Calculations on NbReO₆ (space group R3, No. 146) with r²SCAN yield a density of 5.70 g/cm³, an energy above competing phases of 12 meV/atom and a cohesive energy of 6.05 eV/atom.